crystal; space group; functional; net moment [μB per atom]
Cs₂MoLiF₆; Fm3̄m; PW91; 0.30